tetragonal Sn2SiGeC4 (P-4m2, tetragonal), neutral antisite Ge on the Si sublattice, 32-atom cell, μ_i = μ_i(pure element) / MACE-MPA-0 (machine-learned potential) / defect formation energy: 1.18 eV
rhombohedral LaYAl2O6 (R32, rhombohedral), neutral antisite Y on the La sublattice, 40-atom cell, μ_i = μ_i(pure element) / r2SCAN meta-GGA / defect formation energy: -0.05 eV
tetragonal germanium diselenide (I-42d, tetragonal), neutral O in an interstitial position, 24-atom host supercell, Se-rich regime / vdW-DF-cx (remark: doubtful: it includes the strain energy of another functional's geometry) / defect formation energy: -0.93 eV
luzonite AlGa3As4 (P-43m), neutral Ga-on-Al antisite, 64-atom cell, from the pure elements / GGA-PBEsol / defect formation energy: 0.22 eV
trigonal Sn3SeTe2 (P-3m1, trigonal), neutral Te self-interstitial, 24-atom cell, μ_i = μ_i(pure element) / PET-MAD-S 1.6 (machine-learned potential) / defect formation energy: 2.25 eV
monoclinic Hf2ZrS4Se2 (C2/m, monoclinic), neutral Zr self-interstitial, 27-atom cell, μ_i = μ_i(pure element) / PBE+D3(BJ) / defect formation energy: -1.71 eV
rhombohedral Zr4C3N (R-3m, rhombohedral), neutral O in an interstitial position, 32-atom cell, μ_i = μ_i(pure element) / GGA-PBE / defect formation energy: 0.89 eV
orthorhombic W4Ge3Si5 (Amm2, orthorhombic), neutral Si vacancy (next to 1 Ge, 4 Si and 5 W), 24-atom cell, μ_i = μ_i(pure element) / optB88-vdW (remark: doubtful: it includes the strain energy of another functional's geometry) / defect formation energy: 1.82 eV
tetragonal Ca3LaSi8 (P-4m2, tetragonal), neutral Ca vacancy (site 2 of 2), 24-atom cell, μ_i = μ_i(pure element) / PW91 (remark: doubtful: it includes the strain energy of another functional's geometry) / defect formation energy: 3.00 eV
B1 silver(I) chloride, neutral Cl vacancy, 32-atom host supercell, Ag-rich regime / r2SCAN meta-GGA (remark: doubtful: it includes the strain energy of another functional's geometry) / defect formation energy: 1.18 eV
orthorhombic VW2NbS8 (Pmm2, orthorhombic), neutral S vacancy (site 4 of 4), 24-atom cell, μ_i = μ_i(pure element) / PET-OMat-S (machine-learned potential) (remark: doubtful: it includes the strain energy of another functional's geometry) / defect formation energy: 1.64 eV
pyrite-type rhodium ditelluride, neutral antisite Rh on the Te sublattice, 24-atom host supercell, Te-rich regime / PET-MAD-S 1.6 (machine-learned potential) / defect formation energy: 2.95 eV
orthorhombic ZrPtSi (Pnma, orthorhombic), neutral Pt vacancy, 24-atom cell, μ_i = μ_i(pure element) / RPBE (remark: doubtful: it includes the strain energy of another functional's geometry) / defect formation energy: 3.01 eV
monoclinic hafnium titanate (P21/m, monoclinic), neutral Hf vacancy, 24-atom cell, μ_i = μ_i(pure element) / r2SCAN meta-GGA (remark: doubtful: it includes the strain energy of another functional's geometry) / defect formation energy: 14.57 eV
hexagonal BaTiSi3O9 (P-6c2, hexagonal), neutral Ba self-interstitial, 28-atom cell, μ_i = μ_i(pure element) / PET-OMat-S+D3(BJ) (machine-learned potential) / defect formation energy: 0.19 eV
beta-tin(IV) nitride, neutral N vacancy (site 1 of 2), 28-atom host supercell, Sn-rich regime / r2SCAN meta-GGA (remark: doubtful: it includes the strain energy of another functional's geometry) / defect formation energy: 1.89 eV
Ru (Fm-3m), neutral Ru vacancy, 27-atom cell, from the pure elements / r2SCAN meta-GGA / defect formation energy: 2.52 eV
Na2Ti2Sb2O (I4/mmm), neutral Na-on-Ti antisite, 35-atom cell, from the pure elements / GGA-PBEsol / defect formation energy: 1.69 eV
monoclinic MgB2Si2 (P21/c, monoclinic), neutral Si vacancy, 30-atom cell, μ_i = μ_i(pure element) / r2SCAN meta-GGA / defect formation energy: 3.91 eV
alpha-MgPd3, neutral Pd vacancy (site 2 of 3), 32-atom host supercell, Pd-rich regime / GGA-PBE / defect formation energy: 1.35 eV
orthorhombic stannic oxide (Cmmm, orthorhombic), neutral Sn vacancy (site 2 of 2), (110) biaxial strain ε = -2.4%, 24-atom cell, O-rich limit / MS2 (remark: doubtful: it includes the strain energy of another functional's geometry) / defect formation energy: 6.48 eV
trigonal WMo3N4 (P-3m1, trigonal), neutral N vacancy (next to 3 Mo and 3 W), 32-atom cell, μ_i = μ_i(pure element) / GGA-PBEsol / defect formation energy: 1.51 eV
monoclinic Ge4SSe2Te (Pm, monoclinic), neutral antisite Te on the Se sublattice (site 2 of 2), 32-atom cell, μ_i = μ_i(pure element) / rev-vdW-DF2 / defect formation energy: 0.45 eV
tetragonal Ba2HgZnO4 (P4/mmm, tetragonal), neutral O vacancy (6-fold site), biaxially strained by +2% in the (001) plane (ordered-cell indices), supercell of 32 atoms, chemical potentials of the pure elements / MACE-MPA-0 (machine-learned potential) / defect formation energy: 2.53 eV